DFT results

At the HSE06 level, AlBBaF2O3 [P63/m] (at 12 GPa) shows a change in cell volume of -11.68 %.
At the HSE06 level, As2Ga2InN [P3m1] shows a computed energy band gap of 0.00 eV.
At the r2SCAN+D3(BJ) level, PtS8TiZr2 [P2/m] (+1.2% uniaxial strain along [010]) shows a strain energy of 1.303 meV per atom and a uniaxial stress σ (positive in tension) of 1.743 GPa.
According to HSE06+BSE, coesite (O2Si) [C2/c] has a ground-state direct-exciton binding energy of 1.012 eV and a refractive index at 589 nm including excitonic effects of 1.636. Experiment gives it a refractive index of 1.596 (coesite, single value). Experiment gives O2Si (α-quartz, P3121) an exciton binding energy of 0.6 eV (single crystal, approximate, absorption edge minus first exciton peak).
According to HSE06, F3NaZn [R3c] has a computed energy band gap of 6.21 eV.
At the vdW-DF2 level, Ag2Ca3N2Rh2Sr [Fmmm] shows a cell volume per atom of 21.4 Å³ per atom.
At the r2SCAN level, Fe3Mn2Ni2 [I4mm] (remark: doubtful: the cells may be in different spin or electronic states, so their differences needn't come from the stated change) shows a net magnetization of 1.28 μB/atom.
At the HSE06 level, gamma-O2Te [P212121] (-1% uniaxial strain along [001]) shows a computed energy band gap of 4.22 eV. Measurements on unstrained O2Te (amorphous) find an optical gap of 3.79 eV (UV optical absorption).